Calculated properties

formula, symmetry, case, functional, E_surf [J/m²]
Sn4GeSbI, F222, (001) surface, r2SCAN, 0.34
LaCuTeSe, P21/c, (110) surface, r²SCAN+rVV10, 0.69
dolomite-type BaSn(BO3)2, -, (10-14) slab, r2SCAN, 0.76
tetragonal CaRh2As2, "I4/mmm, no. 139", (105) slab, r2SCAN, 0.60
LaIr3B2, P6/mmm, (0001) surface, r2SCAN, 1.79
TlAu3S2, Ima2, (112) surface, r2SCAN, 0.43
hexagonal Ti5Pt3, "P63/mcm, no. 193", (10-10) slab, PBEsol, 2.11
triclinic Cs2Rb2TiO4, "P-1, no. 2", (011) slab, r2SCAN, 0.24
trigonal PbSn2O6, "P321, no. 150", (10-10) slab, r2SCAN, 1.34
rhombohedral Na2(N3)Cl, "R-3m, no. 166", (10-14) slab, r²SCAN+rVV10, 0.22
AgC4N3, Ima2, (110) surface, r²SCAN+rVV10, 0.26
cubic Mg2PtGa, "F-43m, no. 216", (100) slab, r2SCAN, 0.71
triclinic Ca6La6ScGa6Al6Hf6SbO48, "P1, no. 1", (10-1) slab, r2SCAN, 1.42
ThSi2-type barium digermanide, -, (110) slab, r2SCAN, 0.54
tetragonal Tm4As3S3, "P4mm, no. 99", "(001) slab, differently terminated", r2SCAN, 0.83
cubic BAs, F-43m, (110) surface, r²SCAN+rVV10, 1.81